Relaxed structures from a DFT study of the reaction Cl* → Cl(g) (desorption of a radical) at a surface As atom on otherwise clean InAs(001)-β2(2×4)

They can include metastable forms and reference structures, such as a clean host or a free molecule. Learned potentials proposed many of the starting structures, and made any amorphous part.

A slab (As56ClH24In44, net moment 1 μB), relaxed in r2SCAN+rVV10 with the first 56 atoms held:
125
Lattice="17.2042 0 0 0 17.2042 0 0 0 25" pbc="T T F"
H 0.987 0 6
H 3.314 0 6
H 7.615 0 6
H 9.589 0 6
H 11.916 0 6
H 16.217 0 6
H 3.314 4.301 6
H 5.288 4.301 6
H 7.615 4.301 6
H 11.916 4.301 6
H 13.89 4.301 6
H 16.217 4.301 6
H 0.987 8.602 6
H 3.314 8.602 6
H 7.615 8.602 6
H 9.589 8.602 6
H 11.916 8.602 6
H 16.217 8.602 6
H 3.314 12.903 6
H 5.288 12.903 6
H 7.615 12.903 6
H 11.916 12.903 6
H 13.89 12.903 6
H 16.217 12.903 6
As 2.15 0 6.994
As 6.452 0 6.994
As 10.753 0 6.994
As 15.054 0 6.994
As 2.15 4.301 6.994
As 6.452 4.301 6.994
As 10.753 4.301 6.994
As 15.054 4.301 6.994
As 2.15 8.602 6.994
As 6.452 8.602 6.994
As 10.753 8.602 6.994
As 15.054 8.602 6.994
As 2.15 12.903 6.994
As 6.452 12.903 6.994
As 10.753 12.903 6.994
As 15.054 12.903 6.994
In 2.15 2.15 8.514
In 6.452 2.15 8.514
In 10.753 2.15 8.514
In 15.054 2.15 8.514
In 2.15 6.452 8.514
In 6.452 6.452 8.514
In 10.753 6.452 8.514
In 15.054 6.452 8.514
In 2.15 10.753 8.514
In 6.452 10.753 8.514
In 10.753 10.753 8.514
In 15.054 10.753 8.514
In 2.15 15.054 8.514
In 6.452 15.054 8.514
In 10.753 15.054 8.514
In 15.054 15.054 8.514
As 12.897 2.099 9.965
As 4.324 2.178 10.025
As 0.049 2.252 9.963
As 8.622 2.268 10.027
As 8.622 6.34 10.024
As 4.326 6.423 10.031
As 12.896 10.712 9.965
As 4.323 10.794 10.022
As 8.624 10.828 10.034
As 0.048 10.855 9.964
As 8.619 14.949 10.021
As 4.325 15.036 10.028
As 12.97 6.44 10.146
As 17.193 6.413 10.128
As 12.972 15.046 10.133
As 17.193 15.019 10.128
In 8.699 0.006 11.351
In 4.37 8.612 11.447
In 8.744 8.567 11.389
In 4.38 0.006 11.471
In 16.974 0.125 11.473
In 16.951 8.724 11.463
In 13.331 0.07 11.558
In 13.127 4.155 11.613
In 4.42 4.296 11.629
In 13.273 8.689 11.576
In 13.175 12.783 11.585
In 4.424 12.915 11.63
In 17.118 4.226 11.695
In 8.708 4.322 11.73
In 17.125 12.833 11.693
In 8.679 12.892 11.691
As 2.091 0.017 12.845
As 6.57 0.014 12.849
As 2.079 8.623 12.826
As 6.568 8.642 12.828
As 10.947 17.164 12.787
As 10.946 8.535 12.877
As 15.113 3.414 13.249
As 2.24 4.296 13.204
As 10.896 4.265 13.231
As 2.243 12.916 13.202
As 10.89 12.907 13.204
As 15.175 0.911 13.264
As 6.534 4.274 13.311
As 15.16 9.512 13.255
As 15.116 12.016 13.253
As 6.531 12.925 13.312
In 2.899 1.993 14.342
In 10.233 1.952 14.298
In 2.83 6.624 14.315
In 2.871 10.603 14.322
In 10.244 10.599 14.286
In 2.893 15.229 14.323
In 10.183 15.204 14.317
In 6.354 6.67 14.535
In 6.505 10.547 14.637
In 6.566 1.895 14.684
In 11.015 6.564 14.711
In 6.549 15.311 14.652
As 8.646 7.535 15.767
As 8.679 1.233 16.246
As 4.408 7.371 16.243
As 4.438 9.853 16.241
As 8.631 9.961 16.22
As 4.457 15.962 16.246
As 4.463 1.241 16.261
As 8.644 15.954 16.254
Cl 8.485 6.793 17.833
